DFT (r2SCAN) predicts that La4YAu5 (space group P4/mmm, tetragonal) has an average volume per atom of 26.0 Å^3/atom.